Simulation summary

When the initial uptake of HfCl4 after the inhibitor bis(dimethylamino)dimethylsilane (100 Pa; a layer with a one-molecule gap in each cell wherever it stays) on bare Cu(111) versus amorphous SiO2 with 4.1 OH per nm² (precursor at 10 Pa) is calculated with transition-state theory on rev-vdW-DF2//r²SCAN+rVV10 (no better than guessing on published processes) (remark: this method missed its lab check on sticking probabilities; first steps on ideal surfaces, not a film's selectivity; one patch of a glass that a learned potential made; the limits are for a further step that takes 1 s or no time; the slab has a lower form; this approach missed its lab check on selectivity; uptake on SiO2 may be too high), the lower limit of the common logarithm of the Cu(111)-to-SiO2 uptake-rate ratio at 150 °C is -6.5, the lower limit of the common logarithm of the Cu(111)-to-SiO2 uptake-rate ratio at 250 °C is -7.4, the upper estimate of log10 of the uptake rate on Cu(111) relative to SiO2 at 150 °C is 2.3 and the upper estimate of log10 of the uptake rate on Cu(111) relative to SiO2 at 250 °C is 2.8.